gaseous Hf(SiH2F)F3 by ωB97X-D3(BJ) -> permanent dipole moment 1.49 D
gaseous RhH(Me-amd)(SiH3)(CO)2, Me-amd: N,N'-dimethylacetamidinate by ωB97X-D3(BJ) -> permanent dipole moment 3.87 D
gaseous Ni(acac)2, acac: acetylacetonate by ωB97X-D3(BJ) (remark: a ground state's spin is unsure) -> permanent dipole moment 0.79 D
gaseous Ta(OMe)5, name: pentamethoxotantalum by ωB97M-V without VV10//ωB97X-D3(BJ) -> total dipole moment 0.96 D
gaseous MoCl5(NHMe), name: pentachloro(methylamido)molybdenum by ωB97M-V without VV10//ωB97X-D3(BJ) -> total dipole moment 4.64 D
gaseous SeMe(OiPr) by PBE0-D3(BJ) -> total dipole moment 1.75 D, highest occupied molecular orbital eigenvalue, ε_HOMO -6.19 eV, calculated HOMO–LUMO gap 5.58 eV, zero-point energy (ZPE) 355.1 kJ mol⁻¹, S⦵(298 K) 388 J/(mol K), harmonic IR peak position of the most intense band 1146 cm⁻¹
two-atom system of uncharged N and Na in free space, most stable electronic state found, plus sign indicates excess positive charge on the Na side by scalar-relativistic r2SCAN -> dipole moment at a separation of 0.07 Å -0.48 D, dipole moment at a separation of 0.1 Å -0.79 D, dipole moment at a separation of 0.125 Å -0.99 D, dipole moment at a separation of 0.15 Å -1.15 D, dipole moment at a separation of 0.2 Å -1.30 D, dipole moment at a separation of 0.25 Å -2.11 D
two-atom system of uncharged Zr and Pd in free space, most stable electronic state found, plus sign indicates excess positive charge on the Pd side by scalar-relativistic r2SCAN -> dipole moment at a separation of 0.3 Å 2.35 D, dipole moment at a separation of 0.35 Å -1.64 D, dipole moment at a separation of 0.4 Å 1.06 D, dipole moment at a separation of 0.45 Å -1.94 D, dipole moment at a separation of 0.5 Å -2.57 D, dipole moment at a separation of 0.6 Å -3.84 D
an isolated pair of neutral K and Nb atoms, lowest electronic state found, positive if the Nb end is positive by scalar-relativistic r2SCAN -> dipole moment at a separation of 2 Å -5.92 D, dipole moment at a separation of 2.2 Å -5.75 D, dipole moment at a separation of 2.4 Å -5.70 D, dipole moment at a separation of 2.6 Å -5.77 D
an isolated pair of neutral Fe and Mo atoms, lowest electronic state found, positive if the Mo end is positive by scalar-relativistic r2SCAN -> dipole moment at a separation of 0.6 Å 3.57 D, dipole moment at a separation of 0.7 Å 1.03 D, dipole moment at a separation of 0.8 Å 1.32 D, dipole moment at a separation of 0.9 Å 1.37 D, dipole moment at a separation of 1 Å 1.06 D, dipole moment at a separation of 1.1 Å 1.20 D
two-atom system of uncharged Cl and Pb in free space, most stable electronic state found, plus sign indicates excess positive charge on the Pb side by scalar-relativistic r2SCAN -> dipole moment at a separation of 2.2 Å 1.69 D
gaseous Lu(C5H5)3, from the crystal with space group P212121, 4 formula units per primitive cell, hypothetical packing copied from the Yb analogue by rev-vdW-DF2 -> total dipole moment 0.04 D, lowest harmonic frequency 51 cm⁻¹, mean bond length ⟨d(Lu–C)⟩ 2.629 angstrom
gaseous SnMe3(iPr) by PBE0-D3(BJ) -> total dipole moment 0.17 D, highest occupied molecular orbital eigenvalue, ε_HOMO -6.88 eV, calculated HOMO–LUMO gap 6.54 eV, zero-point energy (ZPE) 526.6 kJ mol⁻¹, S⦵(298 K) 474 J/(mol K), harmonic IR peak position of the most intense band 775 cm⁻¹
gaseous Sr(O2CH), name: (formato)strontium by ωB97M-V without VV10//ωB97X-D3(BJ) -> total dipole moment 1.40 D
gaseous MgCpH, name: (cyclopentadienyl)hydridomagnesium by ωB97M-V without VV10//ωB97X-D3(BJ) -> total dipole moment 1.27 D
gaseous AlCl2(OtBu), name: (tert-butoxo)dichloroaluminium by ωB97M-V without VV10//ωB97X-D3(BJ) -> total dipole moment 2.29 D
gaseous triplet Cu(SiH2Cl)ClI by ωB97X-D3(BJ) (remark: a species has a lower, rearranged form; a species is a high-lying triplet, not what would really form) -> permanent dipole moment 4.14 D
gaseous [GaMe2(NEt2)]2 by PBE0-D3(BJ) -> total dipole moment 0.70 D, highest occupied molecular orbital eigenvalue, ε_HOMO -6.60 eV, calculated HOMO–LUMO gap 6.28 eV, zero-point energy (ZPE) 1118.5 kJ mol⁻¹, S⦵(298 K) 688 J/(mol K), harmonic IR peak position of the most intense band 3124 cm⁻¹
gaseous Y(C12H19N2)(C5H5)2 (C12H19N2 has SMILES CC(C)N=C([N-]C(C)C)C1=CC=CC1), from the crystal with space group P21/c, 4 formula units per primitive cell by rev-vdW-DF2 -> total dipole moment 2.59 D, mean bond length ⟨d(Y–N)⟩ 2.335 angstrom, mean bond length ⟨d(Y–C)⟩ 2.655 angstrom
gaseous Ru(cyclo[C(CHCH3)CHCHCHCH])(EtCp) by ωB97X-D3(BJ) -> permanent dipole moment 0.50 D
gaseous Mg(Me-amd)2, Me-amd: N,N'-dimethylacetamidinato by PBE0-D3(BJ) -> total dipole moment 0.01 D, highest occupied molecular orbital eigenvalue, ε_HOMO -5.37 eV, calculated HOMO–LUMO gap 5.10 eV, zero-point energy (ZPE) 689.4 kJ mol⁻¹, S⦵(298 K) 561 J/(mol K), harmonic IR peak position of the most intense band 1591 cm⁻¹
gaseous MgCpMe by PBE0-D3(BJ) -> total dipole moment 0.72 D, highest occupied molecular orbital eigenvalue, ε_HOMO -6.88 eV, calculated HOMO–LUMO gap 6.43 eV, zero-point energy (ZPE) 310.2 kJ mol⁻¹, S⦵(298 K) 346 J/(mol K), harmonic IR peak position of the most intense band 802 cm⁻¹
two-atom system of uncharged Ca and Ag in free space, most stable electronic state found, plus sign indicates excess positive charge on the Ag side by scalar-relativistic r2SCAN -> dipole moment at a separation of 0.25 Å 1.10 D, dipole moment at a separation of 0.3 Å -0.95 D, dipole moment at a separation of 0.35 Å -2.03 D, dipole moment at a separation of 0.4 Å -4.14 D, dipole moment at a separation of 0.45 Å -4.58 D, dipole moment at a separation of 0.5 Å -3.35 D
two-atom system of uncharged Ne and Cr in free space, most stable electronic state found, plus sign indicates excess positive charge on the Cr side by scalar-relativistic r2SCAN -> dipole moment at a separation of 0.9 Å -2.53 D, dipole moment at a separation of 1 Å -2.53 D, dipole moment at a separation of 1.1 Å -2.31 D, dipole moment at a separation of 1.2 Å -2.05 D, dipole moment at a separation of 1.3 Å -1.90 D, dipole moment at a separation of 1.4 Å -1.89 D